Computed values

- stannite Cu₂CdSiTe₄ (I4̄2m, #121), gap: own, wavelength: 1550, thickness: 500: r²SCAN with independent particles and r²SCANh's gap, at 1550 nm refractive index at 1550 nm, if that lies below the direct gap 3.16, birefringence at 1550 nm, if that lies below the direct gap 0.104
- Th3In2C (Cmmm), (101) surface: DFT-r2SCAN surface energy 1.05 J/m2
- CaF2-type FeSi₂: DFT-r2SCAN largest atomic moment 0.93 μB, magnetisation 0.00 T, size of the spin polarisation at Fermi level 0.00 %, lead of parallel spins over the best other order -14 meV per magnetic atom
- scandium indium telluride (ScInTe₃) (R3m, #160), temperature: 300: Boltzmann equation in the hybrid HSE06+D3 (remark: relaxed again to a volume 9% smaller than its try's) mean lattice thermal conductivity at 300 K by the Boltzmann equation in HSE06 4.30 W/(m K), lattice thermal conductivity in HSE06 at 300 K in the worst direction 2.18 W/(m K), ratio of the best direction's lattice thermal conductivity to the worst's at 300 K by the Boltzmann equation in HSE06 2.46, mean width of the phonons, as a share of their frequency, at 300 K by the Boltzmann equation in HSE06 1.10 %, share of the lattice thermal conductivity that is tunnelling between modes at 300 K by the Boltzmann equation in HSE06 1.09 %